When CH₃CH(CH₃)OH* dissociation to CH₃CH(CH₂)OH* + H* on CH₃/Ru(0001) with 5.9 CH₃ species/nm² (supercell area of 1.02 nm²) is calculated with harmonic transition-state theory on optB88-vdW//rev-vdW-DF2 (remark: the same calculation in rev-vdW-DF2 missed its lab check on clean surfaces' barriers; any barrier to entering the layer is left out; may be too fast, as any rise to the separated fragments isn't counted), the decadic logarithm of the reactive sticking coefficient at 300 °C in the absence of blocking by the layer is -5.1.
We ran harmonic transition-state theory on RPBE//rev-vdW-DF2 on the reaction MoCp(CO)2(NO)* → MoCp(CO)(NO)* + CO* on Mo(110) precovered with 6.8 O per nm² (supercell area of 1.75 nm²) (remark: the barrier may be too high, as the path starts above the reactants' lowest state; may be too fast, as any rise to the separated fragments isn't counted) and found that its decadic logarithm of the reactive sticking coefficient at 300 °C in the absence of blocking by the layer is 0.0.
When the reaction Rh(C2H4)2(Cp)* → Rh(C2H4)2* + (Cp)* on Rh(111) precovered with 5.1 H per nm² (supercell area of 1.57 nm²) is calculated with harmonic transition-state theory on optB88-vdW//rev-vdW-DF2 (remark: the same calculation in rev-vdW-DF2 missed its lab check on clean surfaces' barriers; the path may rise further; any barrier to entering the layer is left out; only an estimate, as no saddle converged; may be too fast, as any rise to the separated fragments isn't counted), the decadic logarithm of the reactive sticking coefficient at 300 °C in the absence of blocking by the layer is 0.0.